Simulation summary

rev-vdW-DF2 predicts that an ordered monolayer of the thiol C2H6S (R-SH → RS* + ½ H2, R = ethyl) on Ag(111) (clean surface) (surface density 5.56 molecules per nm², 2 in each cell) (remark: without the metal adatoms that real thiolates bind) has an average number of bonds to the surface of 2.5 per molecule and an average S–Ag bond length (molecule–surface) of 2.63 Å.